r2SCAN meta-GGA run on Tc2N (technetium nitride) (P6_3/mmc) finished: total magnetic moment per atom = 0.00 μB/atom
r2SCAN meta-GGA run on Pd6Si (palladium silicide) (Cmcm) finished: total magnetic moment per atom = 0.00 μB/atom
r2SCAN meta-GGA run on SrZr4(AsO4)6 (R-3) finished: total magnetic moment per atom = 0.00 μB/atom
r2SCANh run on hatchite (TlAgPbAs2S5) finished: total magnetic moment per atom = 0.00 μB/atom